Simulation summary

[r2SCAN+U] SrNi₂V₂O₈ (strontium nickel vanadium oxide) (I4₁cd, no. 110): mh (∥ ab) = 15 m0, m*h,∥c = 16 m0
[r2SCAN+rVV10] C14H10Cl2N2 (P21/c): electron effective mass along the b axis = 3.7 m0, electron effective mass along the a axis = 5.8 m0
[r²SCAN] TlSn(SO₄)₂ (R3̄, no. 148): electric field gradient Vzz at Tl = 6.38 ×10²¹ V/m², quadrupole asymmetry parameter for thallium = 0.00, electric field gradient Vzz at Sn = -1.37 ×10²¹ V/m², quadrupole asymmetry parameter for tin = 0.00, electric field gradient Vzz at S = -2.66 ×10²¹ V/m², quadrupole asymmetry parameter for sulfur = 0.00
[r2SCAN with spin–orbit coupling] Au₂SnS₃ (gold tin sulfide) (Cmc2₁, no. 36): spin-orbit-induced spin splitting in the valence band = 0.00 meV, magnitude of the conduction-band spin splitting = 5 meV
[r²SCAN] SrMg₂BiSb (strontium magnesium bismuth antimonide) (P3m1, no. 156): r2SCAN band gap before spin-orbit correction = 1.25 eV
[r²SCAN] La₆Ag₂Al intermetallic (Immm, no. 71): Ag–Ag nearest-neighbor distance = 2.77 Å, minimum lanthanum–silver bond distance d_min = 3.11 Å, minimum lanthanum–aluminum bond distance d_min = 3.31 Å
[r2SCAN+rVV10] TiNb₂S₆ (titanium niobium sulfide) (C2/m, no. 12): ε2^inter(0.5 eV) = 6.5, ε2^inter(0.75 eV) = 5.9, ε2^inter(1 eV) = 8.9, ε2^inter(1.25 eV) = 10, ε2^inter(1.5 eV) = 12, ε2^inter(2 eV) = 9.1
[r²SCAN] Fe₂CrAl intermetallic (P4mm, no. 99): minimum iron–chromium bond distance d_min = 2.42 Å, minimum iron–aluminum bond distance d_min = 2.51 Å
[r²SCAN] Sc₂HfCu₄Si₄ (scandium hafnium copper silicide) (Immm, no. 71): magnitude of the Hf quadrupole coupling constant = 752 MHz, highest nuclear quadrupole resonance frequency of hafnium = 161 MHz, electric field gradient Vzz at Cu = -2.18 ×10²¹ V/m², quadrupole asymmetry parameter for copper = 0.05, magnitude of the Cu quadrupole coupling constant = 11.6 MHz, highest nuclear quadrupole resonance frequency of copper = 5.81 MHz
[r²SCAN] Hf₆RuTe₂ (hafnium ruthenium telluride) (P6̄2m, no. 189): reflectivity (450 nm) = 51 %, reflectivity (550 nm) = 52 %, reflectivity (633 nm) = 54 %, reflectivity (650 nm) = 56 %
[r²SCAN] PrAuSn intermetallic (P6₃mc, no. 186): Sn 5p orbital occupancy per atom = 3.1, centroid of the occupied Sn 5p PDOS (EF = 0) = -2.81 eV
[r²SCAN] Li2AgAl2 (R-3m): C_abs/V of a small sphere in water (400–700 nm) = 13 μm²/μm³, C_abs/V of a small sphere in water (700–1350 nm) = 8.1 μm²/μm³
[r²SCAN] Ag5Zn4Ga (P4/mmm): ε2^inter(3 eV) = 9.2, ε2^inter(5 eV) = 3.0
[r2SCAN+rVV10 shifted to the HSE06 gap] C₁₅H₁₄BrNO₄ (P1, no. 1): refractive index at 589 nm at 53° to the c axis = 1.62, refractive index at 589 nm for light polarized at 28° to b = 1.77, RI at 589 nm (vibration direction 23° from a) = 1.81
[r²SCAN] NaCeAgS₃ (sodium cerium silver sulfide) (P2₁/m, no. 11): E_above_hull = 25 meV per atom, cohesive energy = 4.22 eV per atom, mass per unit volume = 4.24 g cm⁻³
[r2SCAN+rVV10] Tl2SrO2 (R-3m): energy separation between the two highest valence bands = 0.89 eV
[r2SCAN shifted to the HSE06 gap] NaTiSbO₅ (C2/c, no. 15): RI at 589 nm (vibration direction 19° from a) = 1.85, refractive index at 589 nm at 42° to the c axis = 1.88, refractive index along the b axis at 589 nm = 1.92
[r²SCAN] Na3PtO4 (P2/c): cohesive energy including spin-orbit coupling = 3.78 eV per atom
[r²SCAN] Y₄CS (P2/m, no. 10): Drude plasma frequency = 1.32 eV, RMS Fermi velocity = 2.08 ×10⁵ m/s, ρ0 × λ = 62.1 ×10⁻¹⁶ Ω m², ħω_p,min = 0.85 eV, maximum plasma frequency = 1.52 eV, figure of merit ρλ along the optimal transport axis = 48.0 ×10⁻¹⁶ Ω m²
[r²SCAN] Sc5PdZn4 (P4/mmm): reflectivity (450 nm) = 42 %, reflectivity (550 nm) = 46 %, reflectivity (633 nm) = 49 %, reflectivity (650 nm) = 49 %
[r2SCAN+rVV10] FeVTe2 (Pmna): DOS at the Fermi level = 0.12 per eV per atom
[r2SCAN+rVV10] CaAuScTe3 (Cmcm): Au 5d orbital occupancy per atom = 9.8, normalized first moment of the occupied Au 5d projected density of states about the VBM = -4.82 eV, Sc 3d orbital occupancy per atom = 1.7, normalized first moment of the occupied Sc 3d projected density of states about the VBM = -2.76 eV, Te 5s orbital occupancy per atom = 1.8, normalized first moment of the occupied Te 5s projected density of states about the VBM = -11.69 eV
[r²SCAN] Ag₆CrSiO₈ (I4₁/amd, no. 141): elastic shear modulus = 24.0 GPa, elastic modulus = 65.7 GPa, Poisson's ratio (μ) = 0.37, mass per unit volume = 6.45 g cm⁻³, bulk modulus under hydrostatic loading = 81.4 GPa, elastic anisotropy index Aᵁ = 0.28
[r2SCAN+rVV10] La₃PS₆ (Cmc2₁, no. 36): elastic shear modulus = 17.6 GPa, elastic modulus = 47.0 GPa, Poisson's ratio (μ) = 0.34, mass per unit volume = 3.95 g cm⁻³, bulk modulus under hydrostatic loading = 47.3 GPa, elastic anisotropy index Aᵁ = 1.1